First-principles data

- SiO2 (amorphous, 4.1 surface OH per nm²), C atom (in a molecule with no bond to the surface; bonded to 3 H and Si; one of 2 alike) of intact adsorbed SiMe2(NMe2)2, 0.69 nm⁻² coverage: HSE06 ΔSCF on r2SCAN+rVV10 geometries (remark: its lab check passed, but had no case like this; one small patch, and a learned potential made the glass; the surface is metastable, as it has a lower form) core-level C 1s binding energy (from the vacuum level of the adsorbate-free surface, calibrated to one measured line) 290.33 eV